1. α-cristobalite SiO2(101) with 4.9 single silanols per nm², reaction O-Al(NMe2)2* + NH3 → O-Al(NH2)(NMe2)* + HNMe2 (co-reactant's ligand exchange; following O-H* + Al(NMe2)3 → O-Al(NMe2)2* + HNMe2; the grafted Al is bonded to one O and one OH of the surface), 1.63 nm² cell: RPBE//r2SCAN+rVV10 (remark: r2SCAN+rVV10 missed its lab check on barriers; a higher saddle may lie on the way; the saddle covers only a later part of the step) activation barrier (from the adsorbed state) -0.11 eV, transition-state energy (relative to the separated reactants) -0.77 eV